{"compound": "BeBa3Li3B23", "space_group": "P4mm", "method": "r2SCAN", "shear modulus μ [GPa]": 113, "elastic modulus (E) [GPa]": 264}
{"compound": "Al4Pt6PdY", "space_group": "P-6m2", "method": "r2SCAN", "shear modulus μ [GPa]": 60, "elastic modulus (E) [GPa]": 162}
{"compound": "Nb2Mn2Al", "space_group": "C2/m", "method": "PBEsol", "shear modulus μ [GPa]": 90, "elastic modulus (E) [GPa]": 235}
{"compound": "ZrKRb2SeIF4", "space_group": "I4mm", "method": "r2SCAN", "shear modulus μ [GPa]": 9, "elastic modulus (E) [GPa]": 24}
{"compound": "IrNiMn4", "space_group": "P4/mmm", "method": "r2SCAN", "shear modulus μ [GPa]": 66, "elastic modulus (E) [GPa]": 169}
{"compound": "half-Heusler LiCdP", "space_group": "F-43m", "method": "r2SCAN", "shear modulus μ [GPa]": 40, "elastic modulus (E) [GPa]": 98}
{"compound": "MnTiAs", "space_group": "Pnma", "method": "r2SCAN", "shear modulus μ [GPa]": 83, "elastic modulus (E) [GPa]": 200}
{"compound": "V9Cr3Ni4", "space_group": "P-42m", "method": "PBEsol", "shear modulus μ [GPa]": 106, "elastic modulus (E) [GPa]": 272}
{"compound": "MnFeRu4SnSb", "space_group": "P4/mmm", "method": "r2SCAN", "shear modulus μ [GPa]": 107, "elastic modulus (E) [GPa]": 276}
{"compound": "LuYRh8B8", "space_group": "P-4m2", "method": "r2SCAN", "shear modulus μ [GPa]": 101, "elastic modulus (E) [GPa]": 266}
{"compound": "MgZn3S4", "space_group": "C2", "method": "r2SCAN", "shear modulus μ [GPa]": 44, "elastic modulus (E) [GPa]": 113}
{"compound": "Th2Cu2O7", "space_group": "Fd-3m", "method": "r2SCAN+U", "shear modulus μ [GPa]": 70, "elastic modulus (E) [GPa]": 185}
{"compound": "Sc3Ge", "space_group": "Cmcm", "method": "r2SCAN", "shear modulus μ [GPa]": 48, "elastic modulus (E) [GPa]": 117}
{"compound": "Fe4BaO7", "space_group": "P-31c", "method": "r2SCAN+U", "shear modulus μ [GPa]": 56, "elastic modulus (E) [GPa]": 148}
{"compound": "Nb2TaNaN4", "space_group": "Pmma", "method": "r2SCAN", "shear modulus μ [GPa]": 190, "elastic modulus (E) [GPa]": 462}
{"compound": "ScLiTe2", "space_group": "P-3m1", "method": "r2SCAN+rVV10", "shear modulus μ [GPa]": 27, "elastic modulus (E) [GPa]": 67}